First-principles data

With r²SCAN, we obtain for Pt2La5Ge5 in C2/m, no. 12 a formation energy from the elements of -1.00 eV/atom.

Calculations on Ir4NiY2P3 in P-4m2, no. 115 with r²SCAN yield a formation energy from the elements of -1.01 eV/atom.

With r²SCAN, we obtain for AgZnGa5 in C2/c a formation energy from the elements of 0.12 eV/atom.

With r²SCAN, we obtain for ordered Ba0.5Ca0.5Si in Pmc2_1, no. 26 a formation energy from the elements of -0.50 eV/atom.

With r²SCAN, we obtain for Sc3SbN2 in P6_3/mmc, no. 194 a formation energy from the elements of -1.67 eV/atom.

Calculations on SnIn in P2_1/m, no. 11 with r²SCAN yield a formation energy from the elements of 0.07 eV/atom.

Calculations on SnInSr2 in P2_1/m, no. 11 with r²SCAN yield a formation energy from the elements of -0.71 eV/atom.

Calculations on Sn2K2Ge2O7 in P-3m1, no. 164 with r²SCAN yield a formation energy from the elements of -1.82 eV/atom.

Calculations on MoCa2BaN4 in Pmn2_1, no. 31 with r²SCAN yield a formation energy from the elements of -1.13 eV/atom.

Calculations on InAg3Br2Cl6 in C2/m, no. 12 with r²SCAN+rVV10 yield a formation energy from the elements of -0.81 eV/atom.

With r²SCAN, we obtain for Pd3Cu2B in Cmmm a formation energy from the elements of -0.11 eV/atom.

With r²SCAN, we obtain for Na4Si2S5 in P-1, no. 2 a formation energy from the elements of -1.20 eV/atom.

Calculations on Sn9In2Ba in R-3m, no. 166 with r²SCAN yield a formation energy from the elements of 0.02 eV/atom.

With r²SCAN, we obtain for BaB2C2 in I4/mcm, no. 140 a formation energy from the elements of -0.30 eV/atom.

With r²SCAN+U, we obtain for V3O5F in C2/m a formation energy from the elements of -2.59 eV/atom.

Calculations on Mg4La3Ca in Pmmm, no. 47 with r²SCAN yield a formation energy from the elements of -0.11 eV/atom.